DFT results

r2SCAN meta-GGA predicts that Ba2Al3InSe4Te4 (Pm) has a mean interatomic distance between aluminum and its 4 nearest neighbouring atoms of 2.528 Å and a mean interatomic distance between indium and its 4 nearest neighbouring atoms of 2.694 Å.
r2SCAN meta-GGA predicts that ordered AgCd0.5Zn1.5Al0.5Ga0.5S4 (P1, No. 1) has a mean interatomic distance between aluminum and its 4 nearest neighbouring atoms of 2.262 Å.
HSE06 hybrid DFT predicts that ordered Al0.5Ga0.5N (Cmmm, No. 65) has a mean interatomic distance between aluminum and its 4 nearest neighbouring atoms of 1.889 Å.
HSE06 hybrid DFT predicts that ordered In0.2Al0.2Ga0.6P0.2As0.8 (Cm, No. 8) has a mean interatomic distance between aluminum and its 4 nearest neighbouring atoms of 2.438 Å and a mean interatomic distance between gallium and its 4 nearest neighbouring atoms of 2.456 Å.
HSE06 hybrid DFT gives ordered Al0.75Ga0.25As0.5Sb0.5 (C2, No. 5) a mean interatomic distance between aluminum and its 4 nearest neighbouring atoms of 2.566 Å and a mean interatomic distance between gallium and its 4 nearest neighbouring atoms of 2.565 Å.
r2SCAN meta-GGA predicts that ordered CaAl0.5Ga0.5TaO5 (C2, No. 5) has a mean interatomic distance between aluminum and its 4 nearest neighbouring atoms of 1.760 Å and a mean interatomic distance between gallium and its 4 nearest neighbouring atoms of 1.827 Å.
r2SCAN meta-GGA gives ordered CaAl3.5Ga0.5O7 (P1, No. 1) a mean interatomic distance between aluminum and its 4 nearest neighbouring atoms of 1.764 Å.